## MoPt2-type VPt2
DFT-r2SCAN results
net magnetic moment: 0.00 μB/atom